Crystal, Case, Method, Remark, Result
amorphous In2O3, "In atom (bonded to 5 O and 2 H; to 6 O without the defect; 2.02 Å from the defect) at an O vacancy holding two H (charge 0; as two H on metals; the missing O was bonded to 4 In; nearest metals In at 2.0 Å, In at 2.2 Å, In at 2.3 Å, In at 2.4 Å and In at 3.3 Å)", DFT-r2SCAN, "such values missed their lab check, which had only other elements; a learned potential made the glass", QCC C_Q for In-115 -95 MHz; η (EFG) 0.77
In-Ga-O in the amorphous phase (In:Ga at. ratio 2:1), "In atom (bonded to 5 O; 3.33 Å from the defect) at interstitial H (charge +1; as a hydroxyl; nearest metals In at 2.5 Å, In at 2.6 Å, Ga at 2.6 Å, In at 3.0 Å and In at 3.3 Å)", HSE06 on r2SCAN geometries, "such values missed their lab check, which had only other elements; a learned potential made the glass", QCC C_Q for In-115 -223 MHz